First-principles data

Fm-3m CaS(100) on I-4 ZnAl2Se4(001), fit 2
functional: r²SCAN+rVV10 with HSE06 band edges
barrier height for holes going from CaS to ZnAl2Se4: -0.839 eV
barrier height for electrons going from ZnAl2Se4 to CaS: -0.672 eV

face-centered cubic Au(111) contact to orthorhombic perovskite GdGaO3(100)
functional: r²SCAN+rVV10 with HSE06 band edges
remark: this method failed a lab check: a barrier's change between two metals on one substrate; 4f levels left out
electron Schottky barrier: 2.57 eV
hole Schottky barrier: 3.26 eV